Calculated properties

formula & symmetry & case & functional & remark & [001] migration barrier ΔE_mig without zero-point vibrational energy (ZPVE) [eV] & migration energy Em along [001] including r2SCAN ZPE [eV] \\
\hline
VN & No. 187 & interstitial Cl (Cl_{i}) diffusion, at rest Cl takes a site of N and pushes that atom out & r2SCAN+rVV10 on rescaled r2SCAN geometries & not checked against measurements; the lowest interstitial has a host atom off its site, which may take a high barrier to reach; in the undisturbed crystal it would dissolve less, bind to vacancies much more strongly and perhaps move faster; the small cell strains the interstitial, raising its energy; the small cell strains the saddle, raising its energy; a lower path may have been missed & 5.12 & 5.12 \\